formula  space group  system  method  remark  result
the reaction IrCl* → Ir* + Cl* on Ir(111) precovered with 16.5 Si per nm²  -  1.03 nm² cell  RPBE//rev-vdW-DF2  this method puts whole depositions too far uphill; the surface itself rearranges; the layer rearranges into a lower form than its reference; an adsorbed state may be short-lived; the layer has a lower arrangement that the search missed; the layer is metastable  energy change of the surface reaction, each species adsorbed on its own -0.57 eV
gaseous SiCpMe2  -  name: (cyclopentadienyl)dimethylsilicon  r2SCAN-D4//ωB97X-D3(BJ)  not checked against measurements  vertical IP 7.11 eV; AIE 5.51 eV; EA (vertical) 0.48 eV; adiabatic electron affinity 1.13 eV; E(neutral) − E(anion) at the anion's equilibrium geometry 1.73 eV
amorphous In-Ga-Zn-O (In:Ga:Zn = 2:1:1)  -  O atom (bonded to 3 In and 1 Ga; 2.74 Å from the defect) at an O vacancy holding two H (charge 0; as two H on metals; the missing O was bonded to 4 In; nearest metals In at 1.9 Å, In at 2.4 Å, In at 2.6 Å, In at 3.5 Å and In at 3.6 Å)  HSE06 on r2SCAN geometries  such values missed their lab check; a learned potential made the glass; includes a lasting rearrangement of the glass; the sign means little, as η is near 1  ¹⁷O quadrupole coupling constant (C_Q) 2.55 MHz
Al2O3 (amorphous, 7.2 surface F per nm²)  -  Si atom (in F3Si; bonded to 3 F, and to O and F of the surface) of reacted SiF4 (split into F3Si (on Al, F and O) and F (on Al)), surface concentration Γ = 0.90 nm⁻²  HSE06 ΔSCF on r2SCAN+rVV10 geometries  not checked against measurements; one small patch, and a learned potential made the glass; the surface is metastable, as it has a lower form; other products may be lower  Si 2p3/2 XPS peak shift in binding energy, referenced to Si with 4 bonded F neighbours in SiF4 vapour -0.90 eV
hydrogen interstitial (H_i) in a-InGaZnO4 quenched at a rate of 270 K/ps  -  sample average  HSE06 (relaxed in HSE06)  a learned potential made the glass; not checked against measurements; the RPA puts such levels lower in energy; some of its traps are shallow in r2SCAN, and may ionise in a larger cell  energy of the conduction band minimum relative to the (+1/-1) transition level, between each charge state's most favourable site -0.40 eV
breaking of the Si–O bond in the SiO2 model compound Si(OH)2F-OSiH3 by HF combined with H3PO4 under aqueous conditions  -  3 additional explicit water molecules, 1 M preassociated etchant, associative pathway  ωB97M-V/C-PCM//B3LYP-D4  this method missed its lab check  maximum Gibbs energy rise from the reactants or any minimum to a later transition state at 25 °C 53.1 kJ/mol; log10 of the pseudo-first-order Eyring rate constant per bond in s⁻¹ at 25 °C and 1 mol/L preassociated etchant 3.5
O-deficient, Sb-doped monoclinic Hf0.5Zr0.5O2 (P21/c), 6.25% of cation sites holding Sb and 1.56% of O sites empty for charge neutrality  -  no applied stress, one SQS realization with cell contents Hf15Zr15Sb2O63  DFT-HSE06  -  ⟨ε^S⟩, static relative permittivity 19.0; minimum principal static dielectric constant (clamped, constant strain) 16.6; intermediate principal static κ at fixed strain 19.6; maximum principal static dielectric constant, strain-clamped 20.8
two-atom system of uncharged Zr and Cd in free space  -  state: lowest found, energy reference: free atoms  scalar-relativistic MP2  not checked against measurements  E_int at R = 1.6 Å 19.78 eV; E_int at R = 1.8 Å 9.471 eV; E_int at R = 2 Å 4.417 eV; E_int at R = 2.2 Å 1.885 eV; E_int at R = 2.4 Å 0.669 eV; E_int at R = 2.6 Å 0.142 eV
stack of HfO2/nitrided SiO2 on Si(001)  -  interface 1, the upper (001) face of Si against SiO2  DFT-HSE06  one small model of the interface; this method missed its lab check  VBO (VBM of Si minus VBM of amorphous SiO2) 3.77 eV; ΔEC = EC(a-SiO2) − EC(Si) 2.58 eV
dissociative electron attachment to gas-phase IrCl2(NH2) producing IrCl2⁻ and NH2  -  -  PBE0-D3(BJ)//ωB97X-D3(BJ)  not checked against measurements  thermochemical onset at 0 K -0.24 eV
gas-phase negative ion formation via e⁻ + Al(SiCl3)Cl2 → Al(SiCl3)Cl + Cl⁻  -  -  CCSD(T)//ωB97X-D3(BJ)  not checked against measurements  thermochemical onset at 0 K 1.43 eV
a-Si3N4 with 4.3 NH2/nm² and 4.3 NH/nm²  -  reaction C3H7Cl2Si* + H2O → C3H8Cl2OSi + H* at a full inhibitor layer of trichloro(propyl)silane (bound by Si(nPr)Cl3 + H* → SiC3H7Cl2* + HCl; 2.6 per nm²), supercell area 1.16 nm², p_gas = 10 Pa  transition-state theory on r2SCAN+rVV10  this method missed its lab check on layers' densities and losses; a higher saddle may lie on the way; its edge-sharing tetrahedra may be unusually reactive; one patch of a glass that a learned potential made; the slab has a lower form  kB T² d ln k/dT for the reaction from the adsorbed state at 250 °C 1.03 eV; log10(ν / s⁻¹) of the reaction out of the adsorbed state at 250 °C 11.2; log k (base 10, k in s⁻¹) for the surface reaction from the adsorbed state at 250 °C 1.2; log10 of the reverse rate constant in s⁻¹ at 250 °C -1.3; decadic logarithm of the reaction probability per incident molecule at 250 °C -11.2
(21-32) TB in hcp-Zr  -  -  DFT-r2SCAN  -  d_min(Zr-Zr) 2.87 Å
monoclinic P21/c Hf0.25Zr0.75O2 doped with 3.12% Ce on the cation sites  -  no applied stress, one SQS realization with cell contents Zr24Hf7CeO64  DFT-r2SCAN  -  ⟨ε^S⟩, static relative permittivity 20.0; minimum principal static dielectric constant (clamped, constant strain) 16.6; intermediate principal static κ at fixed strain 20.8; maximum principal static dielectric constant, strain-clamped 22.6
gaseous IrCp(CO)(CNMe)  -  CNMe: methyl isocyanide  ωB97M-V//PBE0-D3(BJ)  -  multiplicity (2S + 1) of the ground state 1
hydrogen-passivated Si(100)-2×1 surface with one H bonded to each dimer Si atom  -  reaction Si-H* + Si2Cl6 → Si-Cl* + SiH(SiCl3)Cl2 (ligand's swap with surface hydrogen; SiCl3 = trichlorosilyl), 1.18 nm² surface cell  r2SCAN+rVV10  its k-points omit Γ, so the gap may be too wide  theoretical energy gap of the unreacted thin slab including surface states 1.69 eV; theoretical transition-state bandgap of the thin slab with surface states included 1.50 eV; theoretical final-state band gap Eg of the thin slab (with surface states, without any gas-phase product) 1.67 eV
gaseous Zn(EtCp)⁺  -  singlet, cation of: (ethylcyclopentadienyl)zinc  B2GP-PLYP-D3(BJ)//ωB97X-D3(BJ)  -  Eel(S = 1) − Eel(S = 0) 0.33 eV
ordered Ge0.25Si0.75  P-4m2, no. 115  C_Ge, chemically ordered alloy  DD-RSH-CAM  this method missed its lab check  sole stable charge state 0.00 e
As2Se3 glass  -  reaction As-As + H2O → As-OH + H-As of one molecule with one As-As bond, at one 2.57 Å bond picked as typical, with the attacked As bonded to 2 Se and 1 As, and the leaving As to 2 Se and 1 As at angles of 96° and 97° to the bond  rev-vdW-DF2 on r2SCAN+rVV10 geometries  the same calculation in r2SCAN+rVV10 missed its lab check on reaction energies; a learned potential made the glass  overall reaction energy from the free gas molecule and guest-free glass to the product (negative if downhill) 0.75 eV
gas-phase dissociative electron attachment e⁻ + Hf(OMe)4(AsH3) → Hf(OMe)3(AsH3)⁻ (rearranged) + OCH3  -  -  ωB97M-V//ωB97X-D3(BJ)  not checked against measurements  thermochemical onset at 0 K 4.43 eV
vacuum-separated HfO2 (100) slab containing 3 cation planes and constructed from the antipolar orthorhombic structure (space group Pbca)  -  bare slab, Miller indices for a 10.0 × 5.2 × 5.0 Å cell  HSE06 on r2SCAN+rVV10 geometries  not checked against measurements; it may have no barrier to the lower form; only metastable; the k-mesh can miss a band edge  ionisation energy I measured to the upper of the slab's two vacuum levels 8.02 eV; ionisation potential referenced to the lower of the two faces' vacuum levels 7.77 eV; electron affinity of the surface with the higher vacuum level 3.21 eV; lower-vacuum-level-side electron affinity 2.96 eV; theoretical bandgap (counting any surface states) 4.81 eV
CHCHNH2* on Si-terminated NiSi2(111)  -  -  optB88-vdW//rev-vdW-DF2  the same calculation in rev-vdW-DF2 missed its lab check  formation energy relative to CH4(g), NH3(g) and H2(g) 2.03 eV
adsorbate-free Mo (110) facet  -  C atom (bonded to 3 H and C) of intact adsorbed EtCOOH, surface concentration Γ = 0.89 nm⁻²  r2SCAN ΔSCF on r2SCAN+rVV10 geometries  not checked against measurements  C 1s XPS chemical shift from C bound to 3 H and one C in gas-phase CH3CH2COOH, with the work function of the surface before adsorption added -1.55 eV; initial-state part of the C 1s shift (relative to C bonded to 3 H and C in gaseous EtCOOH, after adding the adsorbate-free surface's work function) 0.74 eV; final-state (screening) part of the C 1s shift (relative to C bonded to 3 H and C in gaseous EtCOOH, after adding the adsorbate-free surface's work function) -2.29 eV
*BBB → *B2 + *B on the Al/Rh-terminated RhAl(110) facet  -  -  RPBE//rev-vdW-DF2  not checked against measurements  energy change of the surface reaction, each species adsorbed on its own 0.58 eV
reaction VO(NH2)(g) + e⁻ → VO⁺(g) + NH2⁻(g) + e⁻  -  -  B2GP-PLYP-D3(BJ)//ωB97X-D3(BJ)  not checked against measurements  thermochemical onset at 0 K 9.87 eV
polar orthorhombic (Pca21) ZrO2 with Al on 12.5% of the cation sites and Nb on 12.5% of the cation sites  -  at zero stress, one Zr24Al4Nb4O64 SQS realization, spatially uniform switching, roles of polar and spacer layers exchanged  DFT-r2SCAN  not checked against measurements  polarization switching barrier 13.8 meV per formula unit; energy of the switched state referenced to the as-built state, dopants staying on the same sites 4.2 meV per formula unit; Psp (half the switching charge along c) 32.2 μC/cm²
rhombohedral BaTiO3  R3m  interstitial Cl  DFT-HSE06  this charge state isn't settled  minimum Cl–O interatomic distance in charge state +5 1.64 Å
intrinsic stacking fault on (111) in a random diamond-cubic Si0.833Sn0.167 alloy  -  in the absence of segregation  DFT-r2SCAN  this method missed its lab check  excess energy of the fault per unit area 44.2 mJ/m²
Pt in place of one Si atom in the top plane of the Si-terminated hexagonal MoSi2(10-11) surface  -  -  rev-vdW-DF2  this method missed its lab check on pure metals  substitution energy E_sub (Pt on the Si site, elemental solid reference states) 0.63 eV; segregation energy ΔE_seg referenced to a like site 4.5 Å beneath the surface (negative values favour this site) -0.62 eV
gas-phase formation of the bare Sn⁺ ion via e⁻ + Sn(O2CH) → Sn⁺ + O2CH + 2e⁻  -  -  r2SCAN-D4//ωB97X-D3(BJ)  not checked against measurements  thermochemical onset at 0 K 11.20 eV
conversion of Al(CH3)* + H* to Al* + CH4* over the tungsten (110) surface  -  -  harmonic transition-state theory on r2SCAN+rVV10//rev-vdW-DF2  the same calculation in rev-vdW-DF2 missed its lab check on barriers  log10(kf/s⁻¹) at 200 °C, per site at unit coverages -9.3; log10(kf/s⁻¹) at 300 °C, per site at unit coverages -5.4; log10(kf/s⁻¹) at 400 °C, per site at unit coverages -2.7; lg(k_rev/s⁻¹) at 300 °C, site-normalised, unit coverages 2.3
amorphous In-Zn oxide (In:Zn = 1:3)  -  O atom (bonded to 2 In and 2 Zn; 2.34 Å from the defect) at interstitial H (charge -1; as H on metal; nearest metals Zn at 1.6 Å, Zn at 1.7 Å, In at 2.7 Å, Zn at 2.7 Å and In at 2.8 Å)  HSE06 on r2SCAN geometries  such values missed their lab check; a learned potential made the glass; usually not the lowest form at this charge  ¹⁷O quadrupole coupling constant (C_Q) 1.67 MHz